Calculated properties

| crystal | space group | case | theory | remark | result |
|---|---|---|---|---|---|
| AbA-BcB-AbA-stacked WSe2/MoSe2/WSe2 heterotrilayer | - | atomic planes listed from the bottom, A/B/C for anions, layers strained to share one in-plane unit cell | rev-vdW-DF2 with spin-orbit coupling | not checked against measurements | VB edge position at K relative to E_vac on the upper side -5.088 eV; layer 1 character of the valence-band maximum (bottom layer = 1) 50 %; layer 2 character of the valence-band maximum (bottom layer = 1) 0.00 %; layer 3 character of the valence-band maximum (bottom layer = 1) 50 %; energy of the conduction band bottom at 0.56 of the Γ-to-K line with the top-side vacuum level set to zero -4.101 eV; layer-projected weight of the conduction band minimum (CBM) on layer 1 from the bottom 24 % |
| the reaction CHC* → CH* + C* on Co/Si-terminated CoSi(100) precovered with 12.8 Si per nm² | - | 1.17 nm² cell | harmonic transition-state theory on r²SCAN+rVV10//rev-vdW-DF2 | the same calculation in rev-vdW-DF2 missed its lab check on clean surfaces' barriers; the surface itself rearranges; the barrier may be too high, as the path starts above the reactants' lowest state; the products may have a lower form, or attract; the slab's lower magnetic state isn't used | log10 of the reverse rate coefficient in s⁻¹ per surface site at 300 °C, for unit coverages of the reacting species 5.5 |
| β-Si3N4 | P63/m | Pt on Si's site, net spin 1 μB at charge -1 and 0 μB at charge -2 | DD-r²SCAN | the spin is unsure | ΔQ (-1/-2) 3.21 amu^½ Å; ΔR_max between charge states -1 and -2 0.20 Å |
| reactant complex of the gas-phase reaction Ru(chd)(CO)2 + SiH3NHSiH3 → RuH(N(SiH3)2)(chd)(CO)2 | - | singlet; second reactant: a molecular model of an imide bridge; surface modeled: silicon nitride; chd: 1,3-cyclohexadiene | r²SCAN-D4//ωB97X-D3(BJ) | not checked against measurements | enthalpy relative to the separated reactants at 298 K -115.2 kJ mol⁻¹ |